Computed values

Calculations on a nitrogen-site vacancy neighboring calcium replacing aluminum in 2H-aluminium nitride (charge +1, spin 1/2, about Cs symmetry, nucleus: Al with 4 N at 1.87 to 1.93 Å, 2.97 Å from the atom with the most spin, mean of 2 alike) with PBEsol on HSE06 geometries (remark: the sign means little, as η is near 1) yield a ²⁷Al C_Q of 3.41 MHz.
Calculations on a surface O atom (bonded to H and 3 La; donating an H bond to Cl; 0.4 Å above the adsorbate-free surface's top heavy atom) beside reacted HCl (split into Cl (on La) and H (on O)) on bare h-La2O3(0001) (adsorption density 0.83 nm⁻²) with r2SCAN+rVV10 (remark: other products may be lower) yield an O–H bond length of 0.97 Å, a minimum O–La bond length of 2.43 Å, a maximum O–La bond length of 2.62 Å and a H···A contact length of the donated hydrogen bond (A = Cl) of 2.43 Å.
Calculations on the band of the bend of SiH bonded to two Ge and Si (the higher in wavenumber of 2 such; one mode per cell) at the reacting site after the step BH3(g) → BH2* + H* (at the two atoms of one dimer (bare Si and bare Si)) on clean Si0.25Ge0.75(001)-2×1 (2.5 nm² cell) with r2SCAN+rVV10 (remark: not checked against measurements; the product may have lower forms) yield a per-cell infrared absorption intensity for light polarized normal to the surface of 0.0 km/mol.
Calculations on the reaction SrI* + F* → Sr vacancy + SrFI(g) at a top Sr atom (originally bonded to 7 F) on (111) SrF2 surface (1.29 nm² supercell) with r2SCAN+rVV10 (remark: not checked against measurements) yield a desorption energy of the etching product of 6.58 eV.